Calculated properties

LiSr2ReN4 [P21/m], (10-2) surface, ending in SrN (out of Sr2N) over Sr (out of Sr2N) and N, from the bulk band edges
functional: DFT-HSE06
ionization potential (IP): 3.42 eV

Bi2WO4(TeO3)2 [C2/c], Te vacancy, in the growth that favours it most
functional: r²SCAN+rVV10 with HSE06 band edges
remark: further charges may be stable
E$_{form}$ at the VBM (q = +2): 3.17 eV
E$_{form}$ at the VBM (q = +1): 3.59 eV
E$_{form}$ at the VBM (q = 0): 4.79 eV
E$_{form}$ at the VBM (q = -1): 6.53 eV
E$_{form}$ at the VBM (q = -2): 8.39 eV
E$_{form}$ at the VBM (q = -4): 11.23 eV

Ca$_{3}$Ag$_{4}$In$_{2}$ [C2/m]
functional: DFT-r2SCAN
formation energy per atom: -0.36 eV per atom

CaCu$_{2}$S$_{2}$ [P$\bar{3}$m1], missing Cu atom
functional: DFT-HSE06
E(0/-1) - E$_{VBM}$: 0.07 eV
E$_{CBM}$ - E(0/-1): 2.35 eV

PbZrO$_{3}$ [Pbam], (011)-oriented surface, O-terminated, with O and O beneath, from the bulk band edges
functional: DFT-HSE06
ionization potential (IP): 6.58 eV

Bi$_{2}$In$_{4}$S$_{9}$ [P$\bar{3}$c1], S antisite on the Bi site
functional: DD-RSH-CAM
remark: further charges may be stable
E(+1/-1) - E$_{VBM}$: 0.85 eV
E$_{CBM}$ - E(+1/-1): 1.19 eV
E(-1/-3) - E$_{VBM}$: 1.48 eV
E$_{CBM}$ - E(-1/-3): 0.56 eV

β-Ga$_{2}$O$_{3}$, neutral missing O atom (on the site with bonds of Ga 1.83, Ga 1.94, Ga 1.94 Å), net charge 0
functional: RPA+ on HSE06's orbitals
remark: this method missed its lab check
formation energy relative to ½ O$_{2}$(g): 5.15 eV

ThNi$_{2}$B$_{2}$C [I4/mmm], (112)-oriented surface, B-terminated, with ThNi$_{2}$C beneath
functional: DFT-r2SCAN
WF: 3.63 eV